First-principles data

* Ti5In2Sb in I4/mmm, neutral antimony interstitial, 32-atom cell, chemical potentials of the pure elements: GAM (remark: doubtful: it includes the strain energy of another functional's geometry) formation energy E_f 5.0 eV
* VTiTaC3 in P3m1, neutral titanium vacancy defect, 24-atom cell, chemical potentials of the pure elements: LDA (remark: doubtful: it includes the strain energy of another functional's geometry) formation energy E_f 7.3 eV
* Cs4Ag2PBi in Amm2, neutral silver on the bismuth site, 32-atom cell, chemical potentials of the pure elements: r2SCAN+D3(BJ)+SOC (remark: doubtful: it includes the strain energy of another functional's geometry) formation energy E_f 2.7 eV
* Zr5Ge3 in Fmmm, neutral zirconium vacancy defect (site 1 of 3), 32-atom supercell, Ge-rich conditions: PBEsol formation energy E_f 1.3 eV
* TiNi2Al in P63/mmc, neutral nickel on the titanium site, 32-atom cell, chemical potentials of the pure elements: r2SCAN formation energy E_f 2.1 eV
* LaZnGa3 in P-1, neutral gallium vacancy defect (5-fold site), 30-atom cell, chemical potentials of the pure elements: OFR2 (remark: doubtful: it includes the strain energy of another functional's geometry) formation energy E_f 1.0 eV
* LuSi2NbO8 in I-4, neutral O vacancy (site 1 of 2), 60-atom cell, from the pure elements: WC (remark: doubtful: it includes the strain energy of another functional's geometry) formation energy E_f 5.4 eV
* K2NaSbCl6 in R3, neutral antimony on the chlorine site (site 1 of 2), 30-atom cell, chemical potentials of the pure elements: HSE06 formation energy E_f 3.2 eV
* AgCuSnTe3 in P21/m, neutral interstitial hydrogen atom, 24-atom cell, chemical potentials of the pure elements: PBEsol formation energy E_f 0.6 eV
* Sc2SbBi in R-3m, neutral bismuth on the antimony site, 28-atom cell, chemical potentials of the pure elements: PET-OMAD-S (machine-learned potential) formation energy E_f 0.5 eV
* Ca2RhGeSn in C2/m, neutral rhodium vacancy defect, 30-atom cell, chemical potentials of the pure elements: MACE-MPA-0 (machine-learned potential) formation energy E_f 1.9 eV
* Co6Ni3Cu in Amm2, neutral nickel vacancy defect (next to 8 Co, 2 Cu and 2 Ni), 30-atom cell, chemical potentials of the pure elements: r2SCAN+rVV10 (remark: doubtful: it includes the strain energy of another functional's geometry) formation energy E_f 1.9 eV
* B33 HfPt in Cmcm, neutral hafnium vacancy defect, 24-atom supercell, Hf-rich conditions: mBEEF (remark: doubtful: it includes the strain energy of another functional's geometry) formation energy E_f 4.3 eV
* Cu2ZnI4 in P-42m, neutral copper interstitial, 28-atom cell, chemical potentials of the pure elements: HSE06 (remark: doubtful: it includes the strain energy of another functional's geometry) formation energy E_f 2.2 eV
* In6GaAs6Sb in P1, neutral indium interstitial, 28-atom cell, chemical potentials of the pure elements: LDA (remark: doubtful: it includes the strain energy of another functional's geometry) formation energy E_f 1.5 eV
* V5Cr in Cmmm, neutral vanadium vacancy defect (site 1 of 3), 24-atom supercell, Cr-rich conditions: LDA (remark: doubtful: it includes the strain energy of another functional's geometry) formation energy E_f 3.8 eV